Simulation summary

With DFT-r2SCAN, we obtain for a substitutional Ti impurity at the Hf site paired with a substitutional Sr impurity at the Hf site in hafnium oxide (No. 29) (remark: the host may rearrange around Sr_Hf–Ti_Hf(+1); the host may rearrange around Sr_Hf(+1)) a binding energy (positive if they attract) (Sr_Hf(+1) + Ti_Hf(0) → Sr_Hf–Ti_Hf(+1)) of 0.62 eV.